W2MoSi6 in C222 (+0.8% biaxial strain in the (001) plane) was studied in GGA-PBE, where its elastic strain energy equals 2.074 meV atom⁻¹ and its average in-plane normal stress (+ tensile, − compressive) equals 3.107 GPa.
Within GGA-PBEsol, PbCd₅S₂Se₄ in Cm (uniaxial strain ∥ [010]: +1.5%, transverse dimensions constant) is found to have an elastic strain energy of 1.133 meV atom⁻¹ and an axial stress under uniaxial loading (tensile positive) of 1.054 GPa.
Within GGA-PBE, a sheet of MoSe₂ (molybdenum diselenide) (strained -1% along both in-plane axes) is found to have an elastic strain energy of 2.934 meV atom⁻¹ and an average in-plane stress (tensile positive) of -1.404 N/m.
A sheet of In₅GaTe₂Se₄ (strained -1.5% along both in-plane axes) was studied in PET-OMat-S (machine-learned potential), where its elastic strain energy equals 3.248 meV atom⁻¹ and its average in-plane stress (tensile positive) equals -0.956 N/m.
Within MACE-MPA-0+D3(BJ) (machine-learned potential), a sheet of GaTe (gallium telluride) (strained +0.75% along both in-plane axes) is found to have an elastic strain energy of 0.921 meV atom⁻¹ and an average in-plane stress (tensile positive) of 0.537 N/m.
Within MACE-MPA-0 (machine-learned potential), Pt2CuAl in P4/mmm (+3.6% uniaxial strain along [001]) is found to have an elastic strain energy of 7.220 meV atom⁻¹ and an axial stress under uniaxial loading (tensile positive) of 4.650 GPa.
Within PET-OMAD-S (machine-learned potential), HfZrRe₂Si₂ in Amm2 (ε_[100] = -2.25%, uniaxial) is found to have an elastic strain energy of 6.348 meV atom⁻¹ and an axial stress under uniaxial loading (tensile positive) of -5.827 GPa.
Within GGA-PBE, GaAl₃S₆ in R3 ((0001) in-plane biaxial strain of +1.6%, no out-of-plane cell relaxation) is found to have an elastic strain energy of 6.135 meV atom⁻¹ and an average in-plane normal stress (+ tensile, − compressive) of 3.470 GPa.
SnCSi6 in P-42m (-1% biaxial strain in the (001) plane) was studied in SevenNet-l3i5 (machine-learned potential), where its elastic strain energy equals 1.347 meV atom⁻¹ and its average in-plane normal stress (+ tensile, − compressive) equals -1.129 GPa.
CsP₄F₁₃ in I4̄ (ε_[001] = -0.75%, uniaxial) was studied in SevenNet-l3i5 (machine-learned potential), where its elastic strain energy equals 0.039 meV atom⁻¹ and its axial stress under uniaxial loading (tensile positive) equals -0.106 GPa.
A sheet of GeSb₂Te₄ (GST124) (strained +0.75% along both in-plane axes) was studied in GGA-PBEsol, where its elastic strain energy equals 0.798 meV atom⁻¹ and its average in-plane stress (tensile positive) equals 0.820 N/m.
4H-zinc sulfide (ε_biax = +3.6% in the (0001) plane) was studied in GGA-PBEsol, where its elastic strain energy equals 22.08 meV atom⁻¹ and its average in-plane normal stress (+ tensile, − compressive) equals 5.146 GPa.
Within PET-OMat-S (machine-learned potential), GaAlSb₂ in P4̄m2 (ε_[110] = +2%, uniaxial) is found to have an elastic strain energy of 2.201 meV atom⁻¹ and an axial stress under uniaxial loading (tensile positive) of 1.126 GPa.
thortveitite (scandium disilicate) (ε_biax = -1% in the (001) plane) was studied in PET-OMAD-S (machine-learned potential), where its elastic strain energy equals 1.580 meV atom⁻¹ and its average in-plane normal stress (+ tensile, − compressive) equals -2.266 GPa.
PtNiAl₃ in P3m1 (ε_biax = -1.5% in the (112̄0) plane) was studied in PET-OMat-S (machine-learned potential), where its elastic strain energy equals 5.980 meV atom⁻¹ and its average in-plane normal stress (+ tensile, − compressive) equals -4.354 GPa.
Within PET-OMAD-S (machine-learned potential), MgPbO2 in P4/nmm (+1.6% uniaxial strain along [001]) is found to have an elastic strain energy of 0.360 meV atom⁻¹ and an axial stress under uniaxial loading (tensile positive) of 0.342 GPa.
AlIn₃As₄ in P4̄3m (under +4.5% shear between [110] and [001]) was studied in GGA-PBE, where its elastic strain energy equals 6.138 meV atom⁻¹ and its shear component of the stress tensor equals 1.605 GPa.
Within MACE-MPA-0 (machine-learned potential), HfV₂H₄ in I4₁/a (ε_biax = +1% in the (100) plane) is found to have an elastic strain energy of 1.337 meV atom⁻¹ and an average in-plane normal stress (+ tensile, − compressive) of 2.555 GPa.
Within TPSS, In3GaSe4 in I-42m (+1.5% uniaxial strain along [001]) is found to have an elastic strain energy of 1.107 meV atom⁻¹ and an axial stress under uniaxial loading (tensile positive) of 1.019 GPa.
Within r²SCAN, Al₄PAs₃ in P4̄3m (ε_[001] = -2%, uniaxial) is found to have an elastic strain energy of 2.306 meV atom⁻¹ and an axial stress under uniaxial loading (tensile positive) of -1.596 GPa.
Sc₂InN₃ in C2/m (under +4.5% shear between [001] and [010]) was studied in GGA-PBEsol, where its elastic strain energy equals 11.06 meV atom⁻¹ and its shear component of the stress tensor equals 6.751 GPa.
ZnSe (zinc selenide) in P4/nmm (ε_biax = -3% in the (001) plane) was studied in PBE+D3(BJ), where its elastic strain energy equals 10.26 meV atom⁻¹ and its average in-plane normal stress (+ tensile, − compressive) equals -2.582 GPa.
YPaO₄ in I4₁/amd (ε_biax = +1.5% in the (001) plane) was studied in MACE-MPA-0+D3(BJ) (machine-learned potential), where its elastic strain energy equals 7.648 meV atom⁻¹ and its average in-plane normal stress (+ tensile, − compressive) equals 6.187 GPa.
K2NiF4-type Sr₂ZrO₄ (ε_biax = +1.6% in the (001) plane) was studied in PET-MAD-S 1.6 (machine-learned potential), where its elastic strain energy equals 5.896 meV atom⁻¹ and its average in-plane normal stress (+ tensile, − compressive) equals 3.688 GPa.
CdHgSTe in R3m (+2.25% shear strain between [1-100] and [0001]) was studied in Stillinger-Weber (force field), where its elastic strain energy equals 0.901 meV atom⁻¹ and its shear component of the stress tensor equals 0.439 GPa.
Within GGA-PBEsol, ilmenite-type zinc metatitanate (ε_biax = -1.2% in the (112̄0) plane) is found to have an elastic strain energy of 3.048 meV atom⁻¹ and an average in-plane normal stress (+ tensile, − compressive) of -3.576 GPa.
Hf₃ZrO₈ in Amm2 (uniaxial strain ∥ [010]: -2.4%, transverse dimensions constant) was studied in GGA-PBEsol, where its elastic strain energy equals 8.509 meV atom⁻¹ and its axial stress under uniaxial loading (tensile positive) equals -10.15 GPa.
Ba₂Sn₃ in Immm (ε_biax = +1.6% in the (010) plane) was studied in PET-OMat-S (machine-learned potential), where its elastic strain energy equals 3.577 meV atom⁻¹ and its average in-plane normal stress (+ tensile, − compressive) equals 0.912 GPa.
CoAuCu2Sn4 in P3m1 (-1% uniaxial strain along [11-20]) was studied in PET-OMat-S (machine-learned potential), where its elastic strain energy equals 0.299 meV atom⁻¹ and its axial stress under uniaxial loading (tensile positive) equals -0.504 GPa.
4H-Ge in P63/mmc (-1% biaxial strain in the (0001) plane) was studied in PET-OMAD-S (machine-learned potential), where its elastic strain energy equals 2.164 meV atom⁻¹ and its average in-plane normal stress (+ tensile, − compressive) equals -1.554 GPa.
Within revPBE, AuInSn3 in Cc (+1% biaxial strain in the (100) plane, other dimensions held) (remark: doubtful) is found to have an elastic strain energy of 1.761 meV atom⁻¹.
Within GGA-PBE, InAlAsSb in R3m (ε_biax = -1.2% in the (0001) plane) is found to have an elastic strain energy of 2.763 meV atom⁻¹ and an average in-plane normal stress (+ tensile, − compressive) of -1.290 GPa.